First-principles data

PET-OMAD-S+D3(BJ) (machine-learned potential) gives a two-dimensional structure of ScBiTe3 [R3m] (layer count 1) a ΔEf of -0.55 eV atom⁻¹.